Al3NPAs (P3m1), +1% biaxial strain in the (11-20) plane by GGA-PBEsol (remark: without LO-TO splitting) -> highest zone-center phonon 654 cm⁻¹
Ga$_4$AlN$_4$P (R3m, No. 160) by GGA-PBEsol (remark: without LO-TO splitting) -> highest zone-center phonon 653 cm⁻¹
Hf5ZrO3 (P31m) by GGA-PBEsol (remark: without LO-TO splitting) -> highest zone-center phonon 419 cm⁻¹
CuAgB$_2$S$_4$ (I$\bar{4}$, No. 82), biaxial ε$_∥$ = +2.4%, (100) plane by GGA-PBEsol (remark: without LO-TO splitting) -> highest zone-center phonon 634 cm⁻¹
Al7P3As4 (R3m) by PET-OMAD-S (machine-learned potential) (remark: without LO-TO splitting) -> highest zone-center phonon 447 cm⁻¹
Cu$_5$InSb (P4/mmm, No. 123) by PET-OMat-S (machine-learned potential) (remark: without LO-TO splitting) -> highest zone-center phonon 195 cm⁻¹
Hg$_3$Cu (I4/mmm, No. 139) by GGA-PBEsol (remark: without LO-TO splitting) -> highest zone-center phonon 113 cm⁻¹
Ca$_2$SnTe$_3$ (Immm, No. 71) by GGA-PBEsol (remark: without LO-TO splitting) -> highest zone-center phonon 178 cm⁻¹